Formula & Space group & Case & Functional & Remark & Result \\
\hline
SnPdTeSe$_{3}$ & P2$_{1}$ & ε_[010] = -1%, uniaxial & DFT-r2SCAN & - & longest distance from Pd to its first shell of neighbours 2.801 Å; mean transverse strain 0.302 % \\
C8H10N14O4 & P-1 & +2% biaxial strain in the (001) plane, other dimensions held & r2SCAN+D4 & - & calculated smallest direct gap 2.425 eV \\
PbBa$_{4}$SeI$_{2}$ & P2/m & -1.5% (001) biaxial strain & PET-OMat-S+D3(BJ) (machine-learned potential) & - & volume 42 Å³ per atom \\
Co$_{2}$Rh$_{3}$ & Cmmm & - & DFT-HSE06 & doubtful & formation energy -0.1 eV per atom \\